crystal; space group; system; theory; remark; ²⁹Si A-tensor principal component of least magnitude [MHz]; intermediate-magnitude principal value of the ²⁹Si hyperfine tensor [MHz]; ²⁹Si A-tensor eigenvalue of greatest magnitude [MHz]
β-trisilicon tetranitride; P63/m, #176; C substituting for Si adjacent to C substituting for N, charge +2, spin 1/2, on the N site with 3 Si at a mean 1.73 Å, about Cs symmetry, nucleus: Si with 3 N at 1.73 to 1.77 Å and 1 C at 1.95 Å, 1.95 Å from the atom with the most spin; HSE; the isotropic part lacks core polarization; 45.6; 45.9; 53.0
diamond cubic elemental silicon; Fd-3m, #227; Ga substitutional adjacent to a B substitutional, charge -1, spin 1/2, about C3v symmetry, nucleus: Si with 1 B at 2.05 Å and 3 Si at 2.39 to 2.40 Å, 2.05 Å from the atom with the most spin, mean of 3 alike; HSE; "probably depends on the cell's size; rough, as it's sensitive to the k-mesh; the isotropic part lacks core polarization"; 7.77; 11.8; 12.6
4H-SiC; P63mc; Al on Si's site next to a vacancy of C, 4H polytype, charge 0, spin 1/2, on the hexagonal site of C and the quasi-cubic site of Si, about Cs symmetry, nucleus: Si with 4 C at 1.88 to 1.89 Å, 3.04 Å from the atom with the most spin, mean of 2 alike; HSE; the isotropic part lacks core polarization; -19.6; -20.1; -25.6
sinoite (disilicon dinitride oxide); -; interstitial H adjacent to a N antisite on the O site, charge +1, spin 1/2, about Cs symmetry, nucleus: Si with 1 O at 1.62 Å and 3 N at 1.71 to 1.74 Å, 3.64 Å from the atom with the most spin, mean of 2 alike; HSE; the isotropic part lacks core polarization; 4.77; 5.10; 5.34